Task: estimate the RPBE result for diffusion of the pair of substitutional Al and a vacancy on Ta sites along the (11-22) twin boundary in WC-type TaN (remark: not checked against measurements; not relaxed in its magnetic state).
Answer: segregation energy from the same defect in bulk TaN (negative if bound) -2.70 eV